DFT results

Formula & Space group & Case & Functional & Remark & Result \\
\hline
GaAl & R-3m & -2% biaxial strain in the (0001) plane & PBE+D4 & doubtful & average Fermi velocity 14.28 10⁵ m/s \\
AuCu3-type LaPb$_{3}$ & - & +2% biaxial strain in the (001) plane, other dimensions held & DFT (LDA) & doubtful & average Fermi velocity 5.091 10⁵ m/s \\
cubic InTe & Fm$\bar{3}$m, cubic & - & WC & doubtful & average Fermi velocity 10.02 10⁵ m/s \\
gamma-Cu$_{3}$Sn & - & at 3 GPa & DFT (LDA) & - & average Fermi velocity 12.64 10⁵ m/s \\
bcc Ag & - & - & DFT-PBE & - & average Fermi velocity 13.56 10⁵ m/s; elastic modulus C$_{11}$ 83.00 GPa; elastic modulus C$_{12}$ 91.90 GPa; elastic modulus C$_{44}$ 52.68 GPa \\
Ag2AuSn & P3m1 & +1% biaxial strain in the (0001) plane & RPBE & - & average Fermi velocity 10.14 10⁵ m/s \\
cubic NbN & - & - & AM05 & doubtful & average Fermi velocity 8.582 10⁵ m/s \\
orthorhombic AuIn$_{3}$ & Immm, orthorhombic & on the lattice of CuIn3 & DFT (LDA) & doubtful & average Fermi velocity 11.27 10⁵ m/s \\